Simulation summary

* triclinic PdSi<sub>15</sub>O<sub>32</sub> (P1, No. 1): r²SCAN theoretical maximum bandgap in the neighbourhood of the Fermi energy 2.575 eV, theoretical occupied-unoccupied gap 0.750 eV
* Bi4V2O11 (P-1), Mg substituting for Bi (site 2 of 2), 1 in 8: r²SCAN theoretical maximum bandgap in the neighbourhood of the Fermi energy 1.813 eV, theoretical occupied-unoccupied gap 0.361 eV
* monoclinic PtZrHfSe<sub>6</sub> (Cm, No. 8): DD-r2SCANH theoretical maximum bandgap in the neighbourhood of the Fermi energy 1.245 eV, theoretical occupied-unoccupied gap 1.245 eV
* VSe<sub>2</sub>, I-on-Se substitution in a sheet, doped with 4.17% iodine: HISS (remark: doubtful) theoretical maximum bandgap in the neighbourhood of the Fermi energy 0.865 eV, theoretical occupied-unoccupied gap 0.865 eV